Simulation summary

Na₅C₄S₂ [Cmcm] / linear response in PBEsol / electron-phonon coupling λ 0.47
ScBe₂C₂ [P3̄m1], spin-orbit: if heavy / linear response in r2SCAN / electron-phonon coupling λ 0.49